Calculated properties

We ran DFT (r2SCAN) on Fe$_5$Si$_3$ [P6$_3$/mcm] and found that its interband part of Im ε(ω) at a photon energy of 0.5 eV is 56, its interband part of Im ε(ω) at a photon energy of 0.75 eV is 40, its interband part of Im ε(ω) at a photon energy of 1 eV is 29, its interband part of Im ε(ω) at a photon energy of 1.25 eV is 25, its interband part of Im ε(ω) at a photon energy of 1.5 eV is 22 and its interband part of Im ε(ω) at a photon energy of 2 eV is 20.
We ran DFT (r2SCAN) on Pt5As [C2/m] and found that its interband part of Im ε(ω) at a photon energy of 0.5 eV is 114, its interband part of Im ε(ω) at a photon energy of 0.75 eV is 71, its interband part of Im ε(ω) at a photon energy of 1 eV is 59, its interband part of Im ε(ω) at a photon energy of 1.25 eV is 44, its interband part of Im ε(ω) at a photon energy of 1.5 eV is 34 and its interband part of Im ε(ω) at a photon energy of 2 eV is 24.
When ScAlB$_3$ [Cmcm] is calculated with DFT (r2SCAN), the interband part of Im ε(ω) at a photon energy of 0.5 eV is 19, the interband part of Im ε(ω) at a photon energy of 0.75 eV is 11, the interband part of Im ε(ω) at a photon energy of 1 eV is 15, the interband part of Im ε(ω) at a photon energy of 1.25 eV is 16, the interband part of Im ε(ω) at a photon energy of 1.5 eV is 12 and the interband part of Im ε(ω) at a photon energy of 2 eV is 14.
We ran DFT (r2SCAN) on Y$_2$RhPd [Pmc2$_1$] and found that its interband part of Im ε(ω) at a photon energy of 0.5 eV is 50, its interband part of Im ε(ω) at a photon energy of 0.75 eV is 39, its interband part of Im ε(ω) at a photon energy of 1 eV is 35, its interband part of Im ε(ω) at a photon energy of 1.25 eV is 31, its interband part of Im ε(ω) at a photon energy of 1.5 eV is 24 and its interband part of Im ε(ω) at a photon energy of 2 eV is 17.